FeAlO3 (Pnma)
functional: r2SCAN+U
formation energy from the elements: -2.48 eV per atom